Calculated properties

Calculations on Ni<sub>2</sub>Mo<sub>5</sub> [C2/m, #12] (3 GPa) with HISS yield a mean density of states in a window of roughly ±0.2 eV centred on E<sub>F</sub> of 0.492 states/eV per atom. Calculations on Hg<sub>2</sub>GeS<sub>4</sub> [I-42m, #121] with DFT-HSE06 yield an absorption edge at α = 10 μm⁻¹ of 3.209 eV, a R at 589 nm of 21.00 %, a refractive index at 589 nm of 2.691, an imaginary part of the refractive index at 589 nm of 0.058, a refractive index at 193 nm of 2.387 and an imaginary part of the refractive index at 193 nm of 1.112. Calculations on Sn<sub>2</sub>Co [I4/mcm, #140] (+1.6% (100) biaxial strain, out-of-plane dimension fixed) with SevenNet-l3i5 (machine-learned potential) yield a strain-induced change in total energy of 5.864 meV/atom and an avg. in-plane stress (+ = tension) of 2.989 GPa. Calculations on TiNb2Si2C5 [P3m1] (on the lattice of ZrNb2Si2C5) with DFT (LDA) yield a mean density of states in a window of roughly ±0.2 eV centred on E<sub>F</sub> of 0.411 states/eV per atom. Calculations on InSH [P-6m2, #187] (same cell size and shape as ScSH) with DFT-PBEsol yield a C<sub>13</sub> of 152.2 GPa, a C<sub>33</sub> of 283.4 GPa, a C<sub>44</sub> of 16.97 GPa, a Poisson's ratio ν<sub>H</sub> in the Hill approximation of 0.450, a longitudinal sound velocity v<sub>l</sub> (polycrystalline) of 5.577 km/s and a transverse elastic wave velocity in the polycrystal of 1.690 km/s. Calculations on LuSc<sub>3</sub>La<sub>2</sub>O<sub>9</sub> [P3m1, #156] with DFT-HSE06 yield a calculated E<sub>g</sub> (direct) of 4.984 eV. Calculations on Al<sub>2</sub>In<sub>3</sub>As<sub>5</sub> [R3m, #160] with PET-OMat-S (machine-learned potential) yield an atomic volume of 27.1 Å³ per atom. With r²SCAN-L, we obtain for LiIn7 [Fm-3m] a calculated band gap of 0.00 eV. Calculations on W<sub>3</sub>MoTe<sub>8</sub> [Imm2, #44] (+2% equibiaxial strain in (010)) with LAK (remark: doubtful) yield a hole conductivity effective mass (directional harmonic mean) of 1.093 m₀. With DD-r²SCANH, we obtain for Zn<sub>2</sub>PbSrO<sub>2</sub>S<sub>2</sub> [P3m1, #156] ([11-20] axis strained uniaxially by -1.2%) a calculated E<sub>g</sub> (direct) of 3.807 eV and a median energy of optical transitions of 7.521 eV. With DFT-HSE06, we obtain for B-Ta<sub>2</sub>O<sub>5</sub> ([100] axis strained uniaxially by -1.5%) (remark: doubtful) a hole conductivity effective mass (directional harmonic mean) of 4.439 m₀. Calculations on C<sub>14</sub>H<sub>20</sub>MnN<sub>2</sub>S<sub>10</sub> [P-1, #2] with optB88-vdW yield a largest on-site spin moment of 4.484 μB. With DFT-PBEsol, we obtain for MgSb<sub>2</sub>O<sub>6</sub> [P-42<sub>1</sub>m, #113] (same cell size and shape as MgBi<sub>2</sub>O<sub>6</sub>) an incompressibility of 78 GPa. Calculations on Sn<sub>2</sub>PbSe<sub>2</sub>Te [P3m1, #156] with DFT (LDA) (remark: doubtful: the k-points may have missed a band edge, or a crossing of bands) yield a calculated band gap of 0.39 eV. Calculations on Hg2Zn2SeTe3 [P-4m2] with DFT-HSE06 yield an absorption edge at α = 10 μm⁻¹ of 2.124 eV, a R at 589 nm of 27.77 %, a refractive index at 589 nm of 3.154, an imaginary part of the refractive index at 589 nm of 0.460, a refractive index at 193 nm of 1.854 and an imaginary part of the refractive index at 193 nm of 1.921. Calculations on MgCu<sub>2</sub>Cl<sub>4</sub> [Aem2, #39] (0.5 GPa) with GFN1-xTB (tight binding) (remark: doubtful) yield a hole conductivity effective mass (directional harmonic mean) of 5.141 m₀. With DFT-r2SCAN, we obtain for CdGeTeO6 [P312] a hole conductivity effective mass (directional harmonic mean) of 1.193 m₀, a G<sub>H</sub> of 61.39 GPa, an E<sub>Hill</sub> of 160.5 GPa, a C<sub>11</sub> of 309.8 GPa and a C<sub>12</sub> of 143.3 GPa. Calculations on BAl<sub>2</sub>N<sub>2</sub>As [P3m1, #156] with DFT-r2SCAN yield a C<sub>13</sub> of 67.34 GPa, a C<sub>33</sub> of 360.0 GPa, a C<sub>44</sub> of 92.30 GPa, a Poisson's ratio ν<sub>H</sub> in the Hill approximation of 0.219, a longitudinal sound velocity v<sub>l</sub> (polycrystalline) of 9.187 km/s and a transverse elastic wave velocity in the polycrystal of 5.513 km/s. In the lab, unstrained SiP2O7 (AIII, monoclinic, P21/c) shows a density of 3.046 g/cm³ (single crystal, X-ray density, X-ray diffraction). With DFT-PBEsol, we obtain for SiP<sub>2</sub>O<sub>7</sub> [P6<sub>3</sub>/m, #176] (+2% equibiaxial strain in (0001)) a cell parameter a of 4.834 Å, a lattice parameter c of 11.99 Å, a D<sub>calc</sub> of 2.766 g/cm3, a mean nearest-neighbour distance of 1.552 Å, a minimum distance from P to its nearest neighbors of 1.522 Å and a longest P–neighbour distance in the first coordination sphere of 1.569 Å. Calculations on Ga<sub>5</sub>AlCu<sub>2</sub>Gd<sub>2</sub> [Amm2, #38] with DFT-r2SCAN yield an E<sub>form</sub> of -0.51 eV/atom. Calculations on C5H10N2NiO8 [P-1] with BEEF-vdW yield a largest on-site spin moment of 1.633 μB. Calculations on LaYLu2O6 [P4/mmm] with MACE-MPA-0 (machine-learned potential) (remark: without LO-TO splitting) yield a highest phonon wavenumber at q = 0 (without LO–TO splitting) of 787 cm^-1. Calculations on Fe4Pd3Ni [I4/mmm] with DFT-r2SCAN yield a mean density of states in a window of roughly ±0.2 eV centred on E<sub>F</sub> of 0.574 states/eV per atom, a spin polarization P close to the Fermi level of -55.45 % and a largest on-site spin moment of 3.088 μB. With r²SCAN+rVV10, we obtain for ZnNi<sub>2</sub>Co [P4/mmm, #123] (remark: doubtful: it relaxed to a cell whose proportions differ from the given one's by over 8%) an incompressibility of 191 GPa. With DFT-HSE06, we obtain for Mg<sub>3</sub>BeTeS<sub>3</sub> [Amm2, #38] a D<sub>calc</sub> of 2.799 g/cm3, a mean nearest-neighbour distance of 2.321 Å, a cell parameter a of 4.017 Å, a unit-cell edge length b of 7.942 Å, a lattice parameter c of 11.37 Å and a ⟨d<sub>NN</sub>⟩ (Mg site, 4-fold coordination) of 2.505 Å. Calculations on Zr<sub>2</sub>Hf<sub>2</sub>S<sub>7</sub>Se [P3m1, #156] with MACE-MPA-0+D3(BJ) (machine-learned potential) yield a C<sub>44</sub> of 7.30 GPa and a Poisson's ratio ν<sub>H</sub> in the Hill approximation of 0.265. With PET-OMAD-S (machine-learned potential), we obtain for GaIn<sub>6</sub>P<sub>4</sub>As<sub>3</sub> [R3m, #160] a G<sub>H</sub> of 29.79 GPa, an E<sub>Hill</sub> of 76.96 GPa, a C<sub>11</sub> of 107.6 GPa, a C<sub>12</sub> of 41.17 GPa, a C<sub>13</sub> of 35.00 GPa and a C<sub>33</sub> of 117.0 GPa. With vdW-DF-C09, we obtain for SnCsSb [P6<sub>3</sub>mc, #186] an atomic volume of 40.3 Å³ per atom. With DFT-HSE06, we obtain for NpRh2Ge2 [I4/mmm] (+1.5% biaxial strain in the (110) plane) a calculated band gap of 0.00 eV. With DFT-HSE06, we obtain for Au<sub>3</sub>Ir<sub>4</sub>Fe<sub>2</sub> [C2/m, #12] a magnetic moment per atom of 1.13 μB per atom. Calculations on PtLa<sub>4</sub>Se<sub>3</sub> [Cmmm, #65] ([010] axis strained uniaxially by -0.5%) with v2-sregTM yield a mean density of states in a window of roughly ±0.2 eV centred on E<sub>F</sub> of 0.696 states/eV per atom. Calculations on Ge<sub>3</sub>SSe<sub>2</sub>Te<sub>3</sub> [P3m1, #156] with DFT (LDA) yield a calculated band gap of 0.00 eV.